{"compound": "bare anatase TiO2(101)", "system": "recoil ejection of O from the surface, 1.16 nm² slab at 0 K, O launched at 10.32 eV along the outward normal from 0.64 Å below the top atom, 3 bonds to substrate Ti, single run", "method": "r2SCAN molecular dynamics", "ΔE_pot at 59.15 fs [eV]": 8.98}
{"compound": "near-interface O vacancy in Al2O3/GaN(0001)", "system": "a-Al2O3/GaN(000-1) N-face, interface 2, 1.7 Å into the a-Al2O3, site bonded to 3 Al", "method": "TASK", "remark": "one site in one model; a metastable level in HSE06; the defect moves or rebonds away from this site; the same calculation in HSE06 missed its lab check", "thermodynamic charge transition level ε(+1/0) referenced to the GaN valence band maximum [eV]": 1.04}
{"compound": "(101) face of alpha-cristobalite SiO2 carrying 4.9 hydroxyls per square nanometre as single silanols", "system": "C atom (in C2H5Zn; bonded to 2 H, C and Zn) of the adsorbed product of the step O-SiMe3* + ZnEt2 → O-ZnEt* + SiMe3Et (earlier: SiMe3(NMe2) binds at O-H and loses NMe2 as HNMe2), adsorption density 0.61 nm⁻²", "method": "HSE06 ΔSCF on r2SCAN+rVV10 geometries", "remark": "not checked against measurements; the product may have lower forms", "core-level C 1s binding-energy shift (relative to C bonded to 2 H, C and Zn in gaseous ZnEt2) [eV]": 0.23}
{"compound": "gas-phase dissociation ZnMe(GeH3)⁻ → ZnMe + GeH3⁻", "method": "ωB97M-V//ωB97X-D3(BJ)", "remark": "not checked against measurements", "energy change on dissociation at 0 K [eV]": 1.29}
{"compound": "the reaction Ta(CH3)* → Ta* + CH3* on Si-terminated TaSi2(10-12)", "method": "harmonic transition-state theory on optB88-vdW//rev-vdW-DF2", "remark": "the same calculation in rev-vdW-DF2 missed its lab check on barriers; an earlier saddle may be higher; no saddle, and the path may rise further", "log10 of the rate constant of the forward reaction in s⁻¹ at 200 °C": 6.1, "log10 of the rate constant of the forward reaction in s⁻¹ at 300 °C": 7.1, "log10 of the rate constant of the forward reaction in s⁻¹ at 400 °C": 7.8, "base-10 logarithm of the per-site reverse rate constant in s⁻¹ at 300 °C and unit coverages": 13.1}
{"compound": "twofold-coordinated N with a dangling bond (bonded to two Si) near Si3N4/Al0.25Ga0.75N interfaces on polar Al0.25Ga0.75N faces", "system": "4.8 Å into the amorphous Si3N4 from interface 2, the N face, (000-1), of Al0.25Ga0.75N against Si3N4, total charge 0, reaction: N• + H2 → N-H + H", "method": "LC-ωPBE", "remark": "one path at one site in one model; not checked against measurements", "EIS relative to neutral DB + H2(g) [eV]": 0.43, "saddle-point energy relative to the neutral dangling bond and H2 at infinite separation [eV]": 0.60, "final-state energy, EFS, with the bare neutral dangling bond and H2 in the gas phase as the energy zero [eV]": -0.10, "ΔE(∞), reactants and products each at infinite separation [eV]": -0.35}
{"compound": "reaction Ti(N(CH3)2)4* → Ti(CH3NCH2)(N(CH3)2)3* + H* on Si-terminated C54-TiSi2(111) precovered with 17.6 Ti per nm²", "system": "in-plane cell area 1.82 nm²", "method": "rev-vdW-DF2", "remark": "this method missed its lab check on clean surfaces' barriers; the barrier may be too high, as the path starts above the reactants' lowest state; the program warned about an electronic state", "transition-state energy relative to the gas-phase reactant [eV]": -2.86}
{"compound": "the fourth transition state in the aqueous cleavage of the Si-O bond of Si(OH)3-OSiH3 (a cluster model of SiO2) by water (helped by acetic acid)", "system": "3 further explicit waters, etchant at 1 mol/L, associative path; at this point: Si-O breaks", "method": "B3LYP-D4/C-PCM", "Si–O(leaving group) distance [Å]": 2.278, "imaginary frequency (absolute value) [cm^-1]": 162}
{"compound": "gaseous nOctSH", "system": "name: 1-octanethiol", "method": "PBE0-D3(BJ)//ωB97X-D3(BJ)", "remark": "not checked against measurements; the ion is at best metastable", "AEA (anion consists of loosely bound fragments) [eV]": -0.52, "anion VDE (anion is a weakly bound complex of fragments) [eV]": 2.54}
{"compound": "HfO2 (bulk)", "space_group": "P21/c", "system": "etch reaction HfO2(s) + 4 Hacac(g) → Hf(acac)4(g) + 2 H2O(g)", "method": "RPBE//r2SCAN+rVV10", "remark": "only r2SCAN+rVV10 has a lab check's verdict", "ΔE_rxn per atom removed (overall reaction) [eV]": 0.47}
{"compound": "AlB2-type HfB2", "method": "rev-vdW-DF2", "maximum phonon frequency without non-analytical term correction (NAC) [cm^-1]": 816, "zero-point energy [eV atom⁻¹]": 0.088, "vibrational entropy S_vib(298 K), per mol f.u. [J/(mol K)]": 42.8}
{"compound": "SiHF3 adsorbed on Si-terminated Mo5Si3(110)", "method": "optB88-vdW//rev-vdW-DF2", "remark": "the same calculation in rev-vdW-DF2 missed its lab check; some starts fell apart, so it may be short-lived", "binding energy to the surface (negative if bound) [eV]": -0.30, "formation energy E_f with respect to gaseous HF, SiH4 and H2 [eV]": -4.37}
{"compound": "gaseous Rh(CH3N(CH3)NH)(CH2CHCH2)2", "method": "ωB97X-D3(BJ)", "electric dipole magnitude [D]": 2.31}
{"compound": "dissociation step *Al(CH3)2Br → *Al(CH3)Br + *CH3 on the (111) facet of Mo", "method": "harmonic transition-state theory on RPBE//rev-vdW-DF2", "log10 of the rate constant of the forward reaction in s⁻¹ at 200 °C": 6.5, "log10 of the rate constant of the forward reaction in s⁻¹ at 300 °C": 7.5, "log10 of the rate constant of the forward reaction in s⁻¹ at 400 °C": 8.2, "base-10 logarithm of the per-site reverse rate constant in s⁻¹ at 300 °C and unit coverages": 8.0, "log₁₀ of the surface reaction probability per collision from the gas phase at 300 °C": 0.0}
{"compound": "amorphous oxide of Ga and Zn in the atomic ratio 1:1", "system": "Ga atom (bonded to 4 O; to 5 O without the defect; 3.51 Å from the defect) at an O vacancy holding one H (charge +1; as H on metal; the missing O was bonded to 1 Ga and 3 Zn; nearest metals Zn at 1.7 Å, Zn at 1.8 Å, Zn at 2.6 Å, Ga at 3.2 Å and Ga at 3.2 Å)", "method": "LAK on r2SCAN geometries", "remark": "such values missed their lab check; a learned potential made the glass; includes a lasting rearrangement of the glass", "⁷¹Ga NMR quadrupolar coupling parameter C_Q [MHz]": -21.7}
{"compound": "the gas-phase dissociative electron attachment e⁻ + COBr2 → COBr + Br⁻", "method": "r2SCAN-D4//ωB97X-D3(BJ)", "remark": "not checked against measurements", "Eth (thermochemical, 0 K) [eV]": -0.82}